Calculated properties

1. S2Se3TeW3 [Cm, monoclinic]: HSE06+D3 computed lowest direct band-gap energy E_dir 1.845 eV, median optical transition energy 5.124 eV